Calculated properties

## SiO2 on Si(001) under 1.5% biaxial tension, Si atom (bonded to 1 O at 1.64 Å and 2 Si at 2.34 to 2.35 Å; 0.0 Å from the defect's centre; 0.8 Å into the Si from the interface) at a Si dangling bond (backed by two Si and one O) (charge 0; spin moment 1 μB; 0.8 Å into the Si from the interface) in a stack
hybrid DFT (HSE06) results
remark: one small model of the interface
q_IAO(Si) in the ground state: 0.54 e